With LDA, we obtain for a neutral In vacancy defect in tetragonal In2Mg9Sn (space group P4/mmm, #123) (24-site supercell) a density of states within about 0.4 eV of the Fermi level of 0.389 states/eV per atom.